Calculated properties

Within r2SCAN meta-GGA, 193Ir Mössbauer spectroscopy of cubic Ti6Ir7Ga16 (Fm-3m) is found to have a site-averaged isomer shift δ_IS (rel. to Ir metal) of 0.08 mm/s.
Within r2SCAN meta-GGA, 193Ir Mössbauer spectroscopy of orthorhombic CrIr2 (Pnma) is found to have a site-averaged isomer shift δ_IS (rel. to Ir metal) of 0.73 mm/s.
193Ir Mössbauer spectroscopy of tetragonal TiIr5Al4 (P4/mmm) was studied in r2SCAN meta-GGA, where its site-averaged isomer shift δ_IS (rel. to Ir metal) equals -0.04 mm/s.
The 193Ir Mössbauer spectrum of La2CrIr3As4 (P-4m2) was studied in r2SCAN meta-GGA, where its site-averaged isomer shift δ_IS (rel. to Ir metal) equals -0.22 mm/s.
193Ir Mössbauer spectroscopy of monoclinic Cr2CoIr8 (C2/m) was studied in r2SCAN meta-GGA, where its site-averaged isomer shift δ_IS (rel. to Ir metal) equals 0.52 mm/s.
Within r2SCAN meta-GGA, the 193Ir Mössbauer spectrum of CaIr2GaAs (P4/nmm) is found to have a site-averaged isomer shift δ_IS (rel. to Ir metal) of -0.08 mm/s.
193Ir Mössbauer spectroscopy of tetragonal Ir3Ga (I4/mmm) was studied in r2SCAN meta-GGA, where its site-averaged isomer shift δ_IS (rel. to Ir metal) equals -0.36 mm/s.
Within r2SCAN meta-GGA, 193Ir Mössbauer spectroscopy of monoclinic TiIr2 (C2/m) is found to have a site-averaged isomer shift δ_IS (rel. to Ir metal) of 0.81 mm/s.
Within r2SCAN meta-GGA, 193Ir Mössbauer spectroscopy of tetragonal La2TaIr3Si4 (P-4m2) is found to have a site-averaged isomer shift δ_IS (rel. to Ir metal) of 0.85 mm/s.
Within r2SCAN meta-GGA, 193Ir Mössbauer spectroscopy of orthorhombic Cr4RhIr3 (Pmma) is found to have a site-averaged isomer shift δ_IS (rel. to Ir metal) of 1.18 mm/s.
193Ir Mössbauer spectroscopy of rhombohedral ScHf2Ir4Zn (R-3m) was studied in r2SCAN meta-GGA, where its site-averaged isomer shift δ_IS (rel. to Ir metal) equals 0.67 mm/s.
Within r2SCAN meta-GGA, 193Ir Mössbauer spectroscopy of monoclinic Fe3Rh2Ir4 (C2/m) is found to have a site-averaged isomer shift δ_IS (rel. to Ir metal) of 0.59 mm/s.